Calculated properties

| Crystal | System | Functional | Remark | Hf 4f7/2 binding energy (referenced to the vacuum level of the adsorbate-free surface, calibrated to one measured line) [eV] |
|---|---|---|---|---|
| bare monoclinic HfO2(-111) | surface Hf atom (bonded to 6 O, and to N of the adsorbate; 1.0 Å below the adsorbate-free surface's top heavy atom; one of 2 alike) beside intact adsorbed SiH(NMe2)3, coverage 0.76 per nm² | PBEsol ΔSCF on r²SCAN+rVV10 geometries | its lab check passed, but had no case like this; its calibration, in a metal, may not carry over; less sure for a transition metal in a compound | 21.26 |